Computed values

Crystal  Case  Theory  Remark  Electron affinity [eV]
GeS  two-dimensional crystal, +2.4% uniaxial strain in its plane, at right angles to a shortest lattice vector  HSEsol  -  3.17
HfZrO3Te  two-dimensional crystal, -1% uniaxial strain along a shortest lattice vector  DFT (PBEsol)  doubtful  4.08
PbI2  sheet  DFT-LDA  -  4.33
AgBiPCl  two-dimensional crystal, +1% biaxial strain in its plane  HSEsol  doubtful  3.42